[r2SCAN] amorphous InGaZnO4, O atom (bonded to 2 Ga and 1 Zn; to 2 Ga and 2 Zn without the defect; 3.36 Å from the defect) at interstitial H (charge +1; as a hydroxyl; nearest metals Ga at 2.4 Å, Ga at 2.7 Å, Zn at 2.7 Å, Ga at 2.8 Å and Ga at 3.2 Å) (remark: such values missed their lab check; a learned potential made the glass; includes a lasting rearrangement of the glass): ¹⁷O QCC (C_Q) = -2.57 MHz, quadrupole asymmetry parameter η = 0.53
[LAK on r²SCAN geometries] amorphous In-Ga-Zn oxide (In:Ga:Zn = 4:2:3), O atom (bonded to 2 In and 2 Zn; 3.40 Å from the defect) at interstitial H (charge -1; as a hydroxyl; nearest metals Ga at 2.3 Å, Zn at 2.5 Å, Zn at 2.5 Å, Zn at 2.5 Å and Ga at 2.6 Å) (remark: such values missed their lab check; a learned potential made the glass; it may ionize in a larger cell; metals trap two of the electrons, and in HSE06 such forms are almost never as stable as charge +1): ¹⁷O QCC (C_Q) = -2.02 MHz